Simulation summary

PBE0-D3(BJ)//ωB97X-D3(BJ) run on gas-phase dissociative electron attachment e⁻ + Nb(OEt)3 → Nb(OEt)2⁻ + OEt (remark: not checked against measurements; a structure keeps a stray imaginary mode) finished: thermodynamic threshold (T = 0 K) = 3.49 eV
r2SCAN run on monoclinic Ga2O3, pair made of an oxygen-site vacancy and a sulfur-for-oxygen substitution (VO–SO), in the lowest form on its migration path (remark: not checked against measurements) finished: trace of the relaxation volume tensor for q = +2, E_F at the VBM = 15.2 Å^3, relaxation volume in charge state +2 with the Fermi level at the conduction band minimum = 29.7 Å^3
ωB97M-V//ωB97X-D3(BJ) run on gas-phase dissociation B(CH2tBu)Cl2⁻ → BCl2 + CH2tBu⁻ (remark: not checked against measurements) finished: dissociation energy D_0 = 4.44 eV
HSE06 on r2SCAN+rVV10 geometries run on 5L MoS2 (AbA BcB AbA BaB AcA), sites lettered from the bottom, anions in capitals (remark: not checked against measurements) finished: calculated energy gap = 1.52 eV
optB88-vdW//rev-vdW-DF2 run on Hf(NH2)I2* → Hf(HI)(NH)I* on Hf/N-terminated HfN(100) (remark: the same calculation in rev-vdW-DF2 missed its lab check; the program warned about an electronic state) finished: forward barrier E_a,fwd, referenced to the adsorbed reactant = 2.30 eV
HSE06 on r2SCAN geometries run on amorphous InGaZnO4 quenched at 3 K/ps, O atom (neighbours Ga at 1.84 Å (which has 3 O), Zn at 1.93 Å (4 O), In at 2.10 Å (6 O); 3.04 Å from the defect) at an O vacancy (charge +1; the missing O was bonded to 2 Ga and 1 Zn; nearest metals Ga at 1.6 Å, Zn at 1.7 Å, Ga at 2.1 Å, Zn at 3.6 Å and Zn at 3.6 Å) (remark: a learned potential made the glass; this form is never the stable one in HSE06) finished: N_s↑ − N_s↓ in the atom's PAW sphere = 0.005 electrons, n_p↑ − n_p↓ within the atomic PAW sphere = 0.053 electrons
PBEsol (partly with r2SCAN force constants) + T-matrix and Boltzmann transport run on BN in F-43m, Zn on B's site, charge +1, 2 unpaired electrons, no free-carrier scattering, 1e20 defects/cm³ (remark: the same calculation in r2SCAN missed its lab check on dopants that give free carriers; the defect's scattering is probably a little low; leaves out scattering by the defect's spin or reorientation; rough, as its spin state depends on the k-points) finished: mean phonon-defect scattering rate τ⁻¹ at a frequency of 3 THz = 1.2 ns⁻¹, mean phonon-defect scattering rate τ⁻¹ at a frequency of 4 THz = 6.0 ns⁻¹, mean phonon-defect scattering rate τ⁻¹ at a frequency of 6 THz = 430 ns⁻¹, mean phonon-defect scattering rate τ⁻¹ at a frequency of 8 THz = 180 ns⁻¹, mean phonon-defect scattering rate τ⁻¹ at a frequency of 12 THz = 130 ns⁻¹, mean phonon-defect scattering rate τ⁻¹ at a frequency of 16 THz = 110 ns⁻¹
r2SCAN+rVV10 run on a 5-atom Cu cluster on bare β-Si3N4(0001), lowest flat-lying form (remark: the surface is metastable, as it has a lower form) finished: smallest Cu-Cu separation within the cluster = 2.34 Å, nearest-neighbor distance to a surface N atom = 1.91 Å, total Bader charge of the cluster = 1.21 e, net spin magnetisation of the cluster by Hirshfeld partitioning = 0.7 Bohr magnetons, binding energy of the cluster to the surface, relative to the free cluster in the same frozen geometry (positive if bound) = 11.81 eV
RPBE ΔSCF on r2SCAN+rVV10 geometries run on bare RuAl(110), B atom (bonded to 4 H and B, and to Ru of the surface) of intact adsorbed B2H6, coverage 1.00 per nm² (remark: not checked against measurements; at best metastable, as a reacted form is lower) finished: vacuum-referenced B 1s binding-energy shift (work function of the adsorbate-free surface added) vs. gas-phase B2H6 (B bonded to 4 H and B) = -2.36 eV
HSE06 (relaxed in HSE06) run on interstitial H in amorphous Ga-Zn oxide (Ga:Zn = 5:1), 174-atom sample no. 6, Fermi level at the conduction band minimum, against ½H2 (remark: a learned potential made the glass; not checked against measurements; includes a lasting rearrangement of the glass) finished: defect formation energy at the lowest-energy site (q = -1, OH beside two trapped electrons) = -0.17 eV
PBEsol run on MnP-type NiSi, interstitial hydrogen diffusion, path: the lowest for long-range travel along one line (remark: not checked against measurements) finished: minimum eigenvalue of ΔP_ij = P_ij(saddle) − ⟨P_ij(ground state)⟩, averaged over orientations, P being the elastic dipole tensor (positive for expansion) = -1.1 eV, middle principal value of the elastic dipole difference between the transition state and the orientational average of the ground state, positive for expansion = 1.1 eV, largest principal value of the saddle-point elastic dipole tensor relative to the orientationally averaged ground-state dipole tensor (positive for lattice expansion) = 5.4 eV
HSE06 on r2SCAN geometries run on In-Ga-Zn oxide (amorphous, 2:3:1 metal atomic ratio), H atom (of a hydroxyl; nearest O at 1.000 and 1.71 Å; its O has Ga at 1.85 Å (which has 4 O), In at 2.21 Å (6 O)) at interstitial H (charge +1; as a hydroxyl; nearest metals Ga at 2.4 Å, In at 2.6 Å, In at 2.9 Å, Zn at 3.0 Å and Ga at 3.1 Å) (remark: such values missed their lab check, which had only other elements; a learned potential made the glass; includes a lasting rearrangement of the glass) finished: ²H quadrupolar coupling constant (C_Q) = 0.193 MHz, quadrupole asymmetry parameter η = 0.14
transition-state theory on r2SCAN+rVV10 (no better than guessing on published processes) run on Mo(110) (bare) vs. AlN(0001) (top Al atoms: 75% NH2, 25% NH3), initial uptake of MoCl5 after the inhibitor butylphosphonic acid (100 Pa; a full layer wherever it stays), precursor at 10 Pa (remark: this method missed its lab check on sticking probabilities; first steps on ideal surfaces, not a film's selectivity; the limits are for a further step that takes 1 s or no time; this approach missed its lab check on selectivity) finished: lower limit of log_10[R_uptake(Mo(110))/R_uptake(AlN)] at 250 °C = -34.4, upper bound of log_10(r_Mo(110)/r_AlN), r = uptake rate, at 250 °C = 3.2
HISS run on threefold-coordinated Si defect (bonded to three Si) to which F is added, near the interface of HfO2 on (001)-oriented Si, 0.6 Å into the Si from interface 1, the upper (001) face of Si against HfO2 (remark: one site in one model; a nearby site is lower; a lower state of another sort isn't counted; the site was built around H, so may be tight; a lower structure may be missing; not checked against measurements) finished: energy gained on binding a free fluorine atom when the Fermi level lies at the valence band maximum of silicon = 5.27 eV
PBEsol run on α-cristobalite SiO2(101) with a single-silanol density of 4.9 nm⁻², band of the O-H stretch of weakly hydrogen-bonded OH bonded to Si (2 modes per cell) at the reacting site before the step O-H* + SiMe2(NMe2)2 → O-SiMe2(NMe2)* + HNMe2, 1.6 nm² cell (remark: such values missed their lab check in r2SCAN+rVV10) finished: intensity-weighted mean harmonic frequency = 3492 cm^-1
RPBE run on bicrystal of bcc Mo with interstitial O at the asymmetric Σ33 33.6° boundary (-2 -13 5)∥(-3 -3 2), site ranked 66 of 90 from the most stable by a learned potential, 0.72 solute atoms per nm² (remark: not checked against measurements) finished: impurity segregation energy from the most stable site in the molybdenum bulk (negative if the impurity is bound) = -0.57 eV
TASK on r2SCAN geometries run on Si:C (Fd-3m, 3.12 at.% substitutional, N_C = 1.5×10²¹ cm⁻³), periodic array of neutral dopants, at the undoped r2SCAN lattice, no spin-orbit coupling (remark: not checked against measurements) finished: electron–dopant coupling strength (RMS matrix element × cell volume, Δk = 1.15 Å⁻¹, 0.13 eV from the CB edge) = 25 eV Å³
harmonic transition-state theory on rev-vdW-DF2 run on the reaction SiCl2N(C(CH3)(NCH(CH3)2))(CH(CH3)2)* → iPr-amd* + SiCl2* on Ni-terminated δ-Ni2Si(100) (axes b < a < c), iPr-amd: N,N'-diisopropylacetamidinate (remark: this method missed its lab check on barriers) finished: log10 of the forward rate coefficient in s⁻¹ at 200 °C = 7.4, log10 of the forward rate coefficient in s⁻¹ at 300 °C = 8.3, log10 of the forward rate coefficient in s⁻¹ at 400 °C = 8.9, base-10 logarithm of the per-site reverse rate constant in s⁻¹ at 300 °C and unit coverages = 6.3
r2SCAN+rVV10//rev-vdW-DF2 run on Al(CH3)3* dissociation to Al(CH3)2* + CH3* on CH3-precovered Rh(111) (7.0 CH3 nm⁻²), 1.01 nm² cell (remark: the same calculation in rev-vdW-DF2 missed its lab check on clean surfaces' barriers; the saddle has no imaginary mode on a rigid slab; the saddle is mainly another motion than the bond's breaking; the slab's lower magnetic state isn't used) finished: forward barrier E_a,fwd, referenced to the adsorbed reactant = 0.43 eV, saddle-point energy with respect to the gaseous reactant = -0.07 eV
ωB97M-V//ωB97X-D3(BJ) run on gaseous NiPr, name: isopropylnitrene finished: energy of the rearranged cation relative to the cation at the neutral geometry = -3.82 eV, ΔE for anion relaxation from the neutral equilibrium structure = -0.11 eV
scalar-relativistic r2SCAN run on free pair of neutral arsenic and osmium atoms, lowest electronic state found finished: highest occupied molecular orbital (HOMO) energy at r = 0.8 Å = -3.50 eV, highest occupied molecular orbital (HOMO) energy at r = 0.9 Å = -3.71 eV, highest occupied molecular orbital (HOMO) energy at r = 1 Å = -3.73 eV, highest occupied molecular orbital (HOMO) energy at r = 1.1 Å = -3.82 eV, highest occupied molecular orbital (HOMO) energy at r = 1.2 Å = -4.80 eV, highest occupied molecular orbital (HOMO) energy at r = 1.3 Å = -4.81 eV
PBE0-D3(BJ)//ωB97X-D3(BJ) run on reaction AlCl3(NH3)(g) + e⁻ → AlCl3⁺(g) + NH3(g) + 2e⁻ (remark: not checked against measurements) finished: thermodynamic threshold (T = 0 K) = 12.80 eV
r2SCAN run on Cu substituting for Al at the coincidence interface of Al-terminated θ-CuAl2(001) with O-terminated α-quartz SiO2(0001), substituting for Al 3.5 Å from the interface plane, one antisite atom per 1.08 nm², matched at 3:5 surface cells, rotated by 15°, SiO2 strained by 3.5% and -0.4% (remark: not checked against measurements; an idealized interface, with no sites tried inside the SiO2; the partner has distorted; a lower structure may exist) finished: segregation energy from substitutional solution in the CuAl2 bulk (negative when the solute is bound) = -0.20 eV
HSE06 run on beta-SiC, carbon-site vacancy (VC), 3C polytype, charge +1, spin 1/2, about Cs symmetry, nucleus: Si with 3 C at 1.86 to 1.90 Å, 3.04 Å from the atom with the most spin (remark: the isotropic part lacks core polarization) finished: ²⁹Si HFC A_xx (principal value of smallest magnitude) = -88.7 MHz, median-magnitude eigenvalue of A(²⁹Si) = -91.0 MHz, ²⁹Si principal hyperfine coupling constant of largest magnitude = -136 MHz